Simulation summary

Formula; Symmetry; Method; Result
monoclinic Cs2AsP2; #12; HSE06; "mean interatomic distance between arsenic and its 2 nearest neighbouring atoms 2.269 angstrom; mean interatomic distance between phosphorus and its 2 nearest neighbouring atoms 2.204 angstrom"
monoclinic BaSbAs2; #12; r2SCAN; mean interatomic distance between arsenic and its 2 nearest neighbouring atoms 2.558 angstrom
orthorhombic K2SiAsP; #46; r2SCAN; mean interatomic distance between arsenic and its 2 nearest neighbouring atoms 2.377 angstrom